First-principles data

## cubic ScNiRhGa [F-43m]
r2SCAN results
imaginary part of the interband dielectric function at 0.5 eV: 35
imaginary part of the interband dielectric function at 0.75 eV: 21
imaginary part of the interband dielectric function at 1 eV: 23
imaginary part of the interband dielectric function at 1.25 eV: 18
imaginary part of the interband dielectric function at 1.5 eV: 22
imaginary part of the interband dielectric function at 2 eV: 12

## tetragonal TaNb2Sb [P4_2/mmc]
r2SCAN results
imaginary part of the interband dielectric function at 3 eV: 21
imaginary part of the interband dielectric function at 5 eV: 10

## V3WMn2 [P4/mmm]
r2SCAN results
imaginary part of the interband dielectric function at 3 eV: 23
imaginary part of the interband dielectric function at 5 eV: 12

## tetragonal In4Se [I4/m]
r2SCAN+rVV10 results
imaginary part of the interband dielectric function at 3 eV: 14
imaginary part of the interband dielectric function at 5 eV: 3.4

## rhombohedral Cu6AgZn12 [R-3]
r2SCAN results
imaginary part of the interband dielectric function at 0.5 eV: 48
imaginary part of the interband dielectric function at 0.75 eV: 13
imaginary part of the interband dielectric function at 1 eV: 6.4
imaginary part of the interband dielectric function at 1.25 eV: 6.1
imaginary part of the interband dielectric function at 1.5 eV: 12
imaginary part of the interband dielectric function at 2 eV: 18

## hexagonal WP (tungsten phosphide) [P-6m2]
r2SCAN results
imaginary part of the interband dielectric function at 0.5 eV: 2.5
imaginary part of the interband dielectric function at 0.75 eV: 7.1
imaginary part of the interband dielectric function at 1 eV: 6.7
imaginary part of the interband dielectric function at 1.25 eV: 6.3
imaginary part of the interband dielectric function at 1.5 eV: 7.7
imaginary part of the interband dielectric function at 2 eV: 17

## cubic VSn4 [Im-3m]
r2SCAN results
imaginary part of the interband dielectric function at 3 eV: 20
imaginary part of the interband dielectric function at 5 eV: 5.3

## tetragonal LaRh2Sn2 [P4/nmm]
r2SCAN results
imaginary part of the interband dielectric function at 0.5 eV: 66
imaginary part of the interband dielectric function at 0.75 eV: 54
imaginary part of the interband dielectric function at 1 eV: 35
imaginary part of the interband dielectric function at 1.25 eV: 21
imaginary part of the interband dielectric function at 1.5 eV: 16
imaginary part of the interband dielectric function at 2 eV: 15

## Ca8PtIn2 [C2/m]
r2SCAN results
imaginary part of the interband dielectric function at 0.5 eV: 39
imaginary part of the interband dielectric function at 0.75 eV: 33
imaginary part of the interband dielectric function at 1 eV: 31
imaginary part of the interband dielectric function at 1.25 eV: 26
imaginary part of the interband dielectric function at 1.5 eV: 21
imaginary part of the interband dielectric function at 2 eV: 12

## LaFe2Ni3 [P6/mmm]
r2SCAN results
imaginary part of the interband dielectric function at 3 eV: 14
imaginary part of the interband dielectric function at 5 eV: 6.8

## tetragonal SrAu2GaAl [P4/nmm]
r2SCAN results
imaginary part of the interband dielectric function at 3 eV: 4.7
imaginary part of the interband dielectric function at 5 eV: 6.1

## Fe4NiPt4 [I4/mmm]
r2SCAN results
imaginary part of the interband dielectric function at 0.5 eV: 65
imaginary part of the interband dielectric function at 0.75 eV: 35
imaginary part of the interband dielectric function at 1 eV: 32
imaginary part of the interband dielectric function at 1.25 eV: 34
imaginary part of the interband dielectric function at 1.5 eV: 32
imaginary part of the interband dielectric function at 2 eV: 26

## orthorhombic HoTe3 (holmium tritelluride) [Cmcm]
r2SCAN+rVV10 results
imaginary part of the interband dielectric function at 0.5 eV: 25
imaginary part of the interband dielectric function at 0.75 eV: 32
imaginary part of the interband dielectric function at 1 eV: 15
imaginary part of the interband dielectric function at 1.25 eV: 7.1
imaginary part of the interband dielectric function at 1.5 eV: 4.3
imaginary part of the interband dielectric function at 2 eV: 2.2

## trigonal SrSn2P2 [P-3m1]
r2SCAN+rVV10 results
imaginary part of the interband dielectric function at 3 eV: 18
imaginary part of the interband dielectric function at 5 eV: 9.7

## tetragonal ordered SrIn0.5Al0.5 [P4/mmm]
r2SCAN results
imaginary part of the interband dielectric function at 0.5 eV: 16
imaginary part of the interband dielectric function at 0.75 eV: 14
imaginary part of the interband dielectric function at 1 eV: 13
imaginary part of the interband dielectric function at 1.25 eV: 16
imaginary part of the interband dielectric function at 1.5 eV: 18
imaginary part of the interband dielectric function at 2 eV: 12

## LiSnS2 [R-3m]
r2SCAN results
imaginary part of the interband dielectric function at 0.5 eV: 0.00
imaginary part of the interband dielectric function at 0.75 eV: 0.00
imaginary part of the interband dielectric function at 1 eV: 0.00
imaginary part of the interband dielectric function at 1.25 eV: 0.00
imaginary part of the interband dielectric function at 1.5 eV: 0.00
imaginary part of the interband dielectric function at 2 eV: 0.12

## BaAu6Ge2 [P4/mmm]
r2SCAN results
imaginary part of the interband dielectric function at 0.5 eV: 41
imaginary part of the interband dielectric function at 0.75 eV: 42
imaginary part of the interband dielectric function at 1 eV: 33
imaginary part of the interband dielectric function at 1.25 eV: 32
imaginary part of the interband dielectric function at 1.5 eV: 26
imaginary part of the interband dielectric function at 2 eV: 21

## Hf6ZnAl [P4/mmm]
r2SCAN results
imaginary part of the interband dielectric function at 3 eV: 14
imaginary part of the interband dielectric function at 5 eV: 8.1

## monoclinic ordered Sr2.5Ca0.5Bi2 [C2/m]
r2SCAN+rVV10 results
imaginary part of the interband dielectric function at 0.5 eV: 1.9
imaginary part of the interband dielectric function at 0.75 eV: 1.3
imaginary part of the interband dielectric function at 1 eV: 1.6
imaginary part of the interband dielectric function at 1.25 eV: 2.1
imaginary part of the interband dielectric function at 1.5 eV: 2.6
imaginary part of the interband dielectric function at 2 eV: 7.9

## PdPt2Ga2 [R-3m]
r2SCAN results
imaginary part of the interband dielectric function at 0.5 eV: 25
imaginary part of the interband dielectric function at 0.75 eV: 27
imaginary part of the interband dielectric function at 1 eV: 25
imaginary part of the interband dielectric function at 1.25 eV: 25
imaginary part of the interband dielectric function at 1.5 eV: 25
imaginary part of the interband dielectric function at 2 eV: 14

## A15 Mo3Ge [Pm-3n]
r2SCAN results
imaginary part of the interband dielectric function at 0.5 eV: 78
imaginary part of the interband dielectric function at 0.75 eV: 37
imaginary part of the interband dielectric function at 1 eV: 37
imaginary part of the interband dielectric function at 1.25 eV: 24
imaginary part of the interband dielectric function at 1.5 eV: 26
imaginary part of the interband dielectric function at 2 eV: 31

## orthorhombic ScPd6Ga [Cmmm]
r2SCAN results
imaginary part of the interband dielectric function at 3 eV: 16
imaginary part of the interband dielectric function at 5 eV: 6.8

## tetragonal Ca2ScPd2 [P4/mbm]
r2SCAN results
imaginary part of the interband dielectric function at 3 eV: 9.1
imaginary part of the interband dielectric function at 5 eV: 4.3

## trigonal Cr2Al [P-3m1]
r2SCAN results
imaginary part of the interband dielectric function at 3 eV: 19
imaginary part of the interband dielectric function at 5 eV: 9.0

## Pd9Cu2Bi [P4/mmm]
r2SCAN results
imaginary part of the interband dielectric function at 3 eV: 11
imaginary part of the interband dielectric function at 5 eV: 6.1

## tetragonal RhZn2In [I-4m2]
r2SCAN results
imaginary part of the interband dielectric function at 3 eV: 19
imaginary part of the interband dielectric function at 5 eV: 13

## Mg2RhGeSi [C2/m]
r2SCAN results
imaginary part of the interband dielectric function at 0.5 eV: 48
imaginary part of the interband dielectric function at 0.75 eV: 40
imaginary part of the interband dielectric function at 1 eV: 31
imaginary part of the interband dielectric function at 1.25 eV: 24
imaginary part of the interband dielectric function at 1.5 eV: 17
imaginary part of the interband dielectric function at 2 eV: 14

## orthorhombic LaYSi3 [Cmcm]
r2SCAN results
imaginary part of the interband dielectric function at 0.5 eV: 68
imaginary part of the interband dielectric function at 0.75 eV: 47
imaginary part of the interband dielectric function at 1 eV: 36
imaginary part of the interband dielectric function at 1.25 eV: 32
imaginary part of the interband dielectric function at 1.5 eV: 26
imaginary part of the interband dielectric function at 2 eV: 16

## tetragonal RhAl5 [I4/mcm]
r2SCAN results
imaginary part of the interband dielectric function at 3 eV: 22
imaginary part of the interband dielectric function at 5 eV: 8.2

## trigonal ordered Ba0.5Ca0.5ZnGe [P-3m1]
r2SCAN results
imaginary part of the interband dielectric function at 0.5 eV: 10
imaginary part of the interband dielectric function at 0.75 eV: 9.0
imaginary part of the interband dielectric function at 1 eV: 7.9
imaginary part of the interband dielectric function at 1.25 eV: 11
imaginary part of the interband dielectric function at 1.5 eV: 21
imaginary part of the interband dielectric function at 2 eV: 23

## cubic YMgZnGa [F-43m]
r2SCAN results
imaginary part of the interband dielectric function at 0.5 eV: 68
imaginary part of the interband dielectric function at 0.75 eV: 90
imaginary part of the interband dielectric function at 1 eV: 58
imaginary part of the interband dielectric function at 1.25 eV: 22
imaginary part of the interband dielectric function at 1.5 eV: 13
imaginary part of the interband dielectric function at 2 eV: 26

## rhombohedral Ca2IrZn3 [R-3m]
r2SCAN results
imaginary part of the interband dielectric function at 0.5 eV: 67
imaginary part of the interband dielectric function at 0.75 eV: 41
imaginary part of the interband dielectric function at 1 eV: 28
imaginary part of the interband dielectric function at 1.25 eV: 21
imaginary part of the interband dielectric function at 1.5 eV: 23
imaginary part of the interband dielectric function at 2 eV: 15